Computed values

When antipolar orthorhombic (Pbca) ZrO2 with La on 12.5% of the cation sites and compensating vacancies on 3.12% of the O sites, with the dopants clustered on neighbouring sites (stress-free, Zr28La4O62 cell) is calculated with r2SCAN (remark: not checked against measurements), the pseudocubic short-axis length is 5.118 angstrom, the length of the middle pseudocubic axis is 5.202 angstrom and the long-axis lattice parameter of the pseudocubic cell is 5.313 angstrom.